HSE06 hybrid DFT run on Na3VO4 [Pmn21] finished: calculated energy band gap = 5.75 eV
r2SCAN meta-GGA run on barium manganese arsenide Ba2Mn3As4 [P21/m, No. 11] finished: maximum local moment m_max = 3.96 μB, saturation magnetisation μ_0M_s = 0.00 T, E(lowest non-FM order) − E(FM) = -434 meV per magnetic atom